Computed values

| crystal | space group | theory | remark | ΔE_mix vs. R-3m Hf2GaN and R-3m Hf2AlN [meV atom⁻¹] |
|---|---|---|---|---|
| ordered Hf2Al0.75Ga0.25N | R-3m, rhombohedral | SCAN+rVV10 | doubtful: it includes the strain energy of another functional's geometry | -0.283 |